Calculated properties

r2SCAN+rVV10 gives the (11-1) surface of Ti5Ru10Sn2Si3 [C2/m] a γ<sub>surf</sub> of 2.96 J/m^2.
r2SCAN+rVV10 gives HgSn13Se26 [P-1] a formation energy of -0.42 eV/atom.
r²SCAN gives the Ba<sub>7</sub>Bi<sub>3</sub>O<sub>2</sub> (001) surface [I4/mmm] an adsorption energy of intact H<sub>2</sub> (r²SCAN) of -0.11 eV.
GGA-PBEsol gives LaN<sub>4</sub>Y<sub>3</sub> [P4/nmm] a mass density of 6.25 g/cm³, a formation energy with respect to competing phases of 34 meV/atom and a N(E<sub>F</sub>) of 0.03 per eV per atom.